Simulation summary

At the r²SCAN+rVV10 level, RaN (C2/m) shows an average Bader volume of Ra of 34.1 Å³ and an average Bader volume of N of 18.6 Å³.